First-principles data

Formula & System & Functional & Remark & Result \\
\hline
interstitial H in amorphous In-Ga-Zn oxide (In:Ga:Zn = 1:3:2) & 168-atom sample no. 1 & r2SCAN + transition-state theory & a learned potential made the glass; the activation energy is too high, to judge by measurements & log10 of the defect diffusion coefficient in cm²/s at 100 °C, with the Fermi level at the CBM and trapping at charge -1 -18.7; log10 of the defect diffusion coefficient in cm²/s at 200 °C, with the Fermi level at the CBM and trapping at charge -1 -15.1; log10 of the defect diffusion coefficient in cm²/s at 300 °C, with the Fermi level at the CBM and trapping at charge -1 -12.7 \\
oxygen vacancy in amorphous In–Ga–O (In:Ga = 3:1) & 180-atom sample no. 5 & HSE06 (relaxed in HSE06) + transition-state theory with r2SCAN prefactors & a learned potential made the glass; not checked against measurements; corrected for the glass's own relaxation & log₁₀(D / cm² s⁻¹) in charge state +2 at 100 °C -21.4 \\
interstitial hydrogen in low-density amorphous InGaZnO4 (4.75 g/cm³) & mean over samples & HSE06 (relaxed in HSE06) + transition-state theory with r2SCAN prefactors & a learned potential made the glass; the activation energy is too high, to judge by measurements & log10 of the defect diffusion coefficient in cm²/s at 100 °C, with the Fermi level at the CBM and trapping at charge -1 -20.5; log10 of the defect diffusion coefficient in cm²/s at 200 °C, with the Fermi level at the CBM and trapping at charge -1 -16.6; log10 of the defect diffusion coefficient in cm²/s at 300 °C, with the Fermi level at the CBM and trapping at charge -1 -14.0; log10 of the defect diffusion coefficient in cm²/s at 400 °C, with the Fermi level at the CBM and trapping at charge -1 -12.2 \\
interstitial H in amorphous In-W-O with an In/W atomic ratio of 14/1 & 156-atom sample no. 3 & HSE06 (relaxed in HSE06) + transition-state theory with r2SCAN prefactors & a learned potential made the glass; the activation energy is too high, to judge by measurements on In-Ga-Zn oxides & log₁₀(D / cm² s⁻¹) in charge state +1 at 100 °C -19.2; log₁₀(D / cm² s⁻¹) in charge state +1 at 200 °C -15.5; log₁₀(D / cm² s⁻¹) in charge state +1 at 300 °C -13.1; log₁₀(D / cm² s⁻¹) in charge state +1 at 400 °C -11.4 \\
H interstitial in amorphous In-Ga-Zn-O (In:Ga:Zn = 1:2:1) & 171-atom sample no. 5 & HSE06 (relaxed in HSE06) + transition-state theory with r2SCAN prefactors & a learned potential made the glass; the activation energy is too high, to judge by measurements; the highest saddle's energy is only estimated & log10 of the defect diffusion coefficient in cm²/s at 100 °C, with the Fermi level at the CBM and trapping at charge -1 -16.1; log10 of the defect diffusion coefficient in cm²/s at 200 °C, with the Fermi level at the CBM and trapping at charge -1 -13.0; log10 of the defect diffusion coefficient in cm²/s at 300 °C, with the Fermi level at the CBM and trapping at charge -1 -11.0; log10 of the defect diffusion coefficient in cm²/s at 400 °C, with the Fermi level at the CBM and trapping at charge -1 -9.6 \\
interstitial H in amorphous In-Ga-O with an In/Ga atomic ratio of 1/5 & 180-atom sample no. 4 & r2SCAN + transition-state theory & a learned potential made the glass; the activation energy is too high, to judge by measurements & log₁₀(D / cm² s⁻¹) in charge state +1 at 100 °C -18.2; log₁₀(D / cm² s⁻¹) in charge state +1 at 200 °C -14.6; log₁₀(D / cm² s⁻¹) in charge state +1 at 300 °C -12.3 \\
an O vacancy in amorphous In-Ga-Zn oxide (In:Ga:Zn = 4:1:1) & 174-atom sample no. 3 & HISS + transition-state theory with r2SCAN prefactors & a learned potential made the glass; not checked against measurements & log₁₀(D / cm² s⁻¹) in charge state +2 at 100 °C -18.2; log₁₀(D / cm² s⁻¹) in charge state +2 at 200 °C -14.3; log₁₀(D / cm² s⁻¹) in charge state +2 at 300 °C -11.7; log₁₀(D / cm² s⁻¹) in charge state +2 at 400 °C -9.9 \\
H interstitial in amorphous In-Sn-Zn-O (In:Sn:Zn = 4:1:1) & 150-atom sample no. 5 & DD-PBE0 + transition-state theory with r2SCAN prefactors & a learned potential made the glass; the activation energy is too high, to judge by measurements on In-Ga-Zn oxides & log₁₀(D / cm² s⁻¹) in charge state +1 at 100 °C -17.9; log₁₀(D / cm² s⁻¹) in charge state +1 at 200 °C -14.3; log₁₀(D / cm² s⁻¹) in charge state +1 at 300 °C -12.1; log₁₀(D / cm² s⁻¹) in charge state +1 at 400 °C -10.5 \\
oxygen vacancy in amorphous In–Zn–O (In:Zn = 1:1) & 162-atom sample no. 3 & HISS + transition-state theory with r2SCAN prefactors & a learned potential made the glass; not checked against measurements; corrected for the glass's own relaxation & log₁₀(D / cm² s⁻¹) in charge state +2 at 100 °C -18.0; log₁₀(D / cm² s⁻¹) in charge state +2 at 200 °C -14.6 \\
interstitial H in amorphous Ga-Zn-O with an Ga/Zn atomic ratio of 1/1 & 162-atom sample no. 4 & HSE06 (relaxed in HSE06) + transition-state theory with r2SCAN prefactors & a learned potential made the glass; the activation energy is too high, to judge by measurements; the highest saddle's energy is only estimated & log10 of the defect diffusion coefficient in cm²/s at 100 °C, with the Fermi level at the CBM and trapping at charge -1 -16.3; log10 of the defect diffusion coefficient in cm²/s at 200 °C, with the Fermi level at the CBM and trapping at charge -1 -13.1; log10 of the defect diffusion coefficient in cm²/s at 300 °C, with the Fermi level at the CBM and trapping at charge -1 -11.1; log10 of the defect diffusion coefficient in cm²/s at 400 °C, with the Fermi level at the CBM and trapping at charge -1 -9.7 \\